When interstitial Cl in TaB2 (space group P6/mmm) (under 1 bar each of HCl and H2, if no compound forms) is calculated with RPBE on rescaled r2SCAN geometries (remark: not checked against measurements; the real crystal is probably full of vacancies, unlike this ideal one; the small cell strains the interstitial, raising its energy), the log10 of the solubility in Cl atoms per host atom (100 °C) is -167.6, the log10 of the solubility in Cl atoms per host atom (400 °C) is -95.4 and the log10 of the solubility in Cl atoms per host atom (800 °C) is -61.8. We ran r2SCAN on a Cl interstitial defect in Ni2Al3 (space group P-3m1, no. 164) (at 1 bar Cl2, assuming no compound formation) (remark: not checked against measurements; the lowest interstitial has a host atom off its site, which may take a high barrier to reach; in the undisturbed crystal it would dissolve less, bind to vacancies much more strongly and perhaps move faster) and found that its log10 of the solubility in Cl atoms per host atom (100 °C) is -31.2, its log10 of the solubility in Cl atoms per host atom (400 °C) is -19.0 and its log10 of the solubility in Cl atoms per host atom (800 °C) is -13.3. We ran PBEsol on rescaled r2SCAN geometries on a Cl interstitial defect in tungsten disilicide (WSi2) (space group I4/mmm, no. 139) (in equilibrium with HCl and H2 at 1 bar each, compound phases excluded) (remark: not checked against measurements) and found that its log10 of the solubility in Cl atoms per host atom (100 °C) is -127.8, its log10 of the solubility in Cl atoms per host atom (400 °C) is -73.2 and its log10 of the solubility in Cl atoms per host atom (800 °C) is -47.8.